First-principles data

Vanadium (V, which isn't a vacancy) on B's site in BN (F-43m) (charge +1, spin 1/2, about D2d symmetry, nucleus: V with 4 N at 1.79 Å, part of the defect and with the most spin) was studied in DD-PBE0 on HSE06 geometries (remark: not checked against measurements), where its C_Q(⁵¹V) equals -7.71 MHz.
Au on Si's site next to interstitial vanadium (V, which isn't a vacancy) in diamond cubic Si (Fd-3m) (charge 0, spin 1, about C3v symmetry, nucleus: V with 9 Si at 2.46 to 2.75 Å and 1 Au at 2.58 Å, part of the defect and with the most spin) was studied in PBEsol on HSE06 geometries (remark: not checked against measurements), where its C_Q(⁵¹V) equals 0.42 MHz.
Within r2SCAN on HSE06 geometries, Ga on Si's site next to vanadium (V, which isn't a vacancy) on Si's site in 4H-SiC (P63mc) (4H polytype, charge -1, spin 1/2, on the hexagonal site of Si and the quasi-cubic site of Si, about Cs symmetry, nucleus: V with 4 C at 1.92 to 1.98 Å, part of the defect and with the most spin) (remark: not checked against measurements) is found to have a C_Q(⁵¹V) of -4.70 MHz.
Vanadium incorporated on the Ti sublattice in tetragonal SrTiO₃ (charge -1, spin 1, about C1 symmetry, nucleus: V with 6 O at 1.96 to 2.03 Å, part of the defect and with the most spin) was studied in HSE06 (remark: not checked against measurements; some of the distortion may be the host's own), where its C_Q(⁵¹V) equals 7.92 MHz and its asymmetry parameter of the electric-field-gradient (EFG) tensor equals 0.05.
Vanadium incorporated on the Si sublattice in Si₂N₂O (Cmc2₁) (charge 0, spin 1/2, about C1 symmetry, nucleus: V with 1 O at 1.75 Å and 3 N at 1.84 to 1.85 Å, part of the defect and with the most spin) was studied in DD-PBE0 on HSE06 geometries (remark: not checked against measurements), where its C_Q(⁵¹V) equals -6.94 MHz.
A vanadium interstitial defect in zinc blende Si₀.₅Ge₀.₅ (F4̄3m) (an ordered alloy, charge +2, spin 3/2, about Td symmetry, nucleus: V with 4 Si at 2.51 Å and 6 Ge at 2.81 to 2.82 Å, part of the defect and with the most spin) was studied in DD-PBE0 on HSE06 geometries (remark: not checked against measurements), where its C_Q(⁵¹V) equals 0.00 MHz.
Vanadium incorporated on the Al sublattice in AlN (charge 0, spin 1, about C3v symmetry, nucleus: V with 4 N at 1.96 to 2.01 Å, part of the defect and with the most spin) was studied in r2SCAN on HSE06 geometries (remark: not checked against measurements), where its C_Q(⁵¹V) equals -0.18 MHz.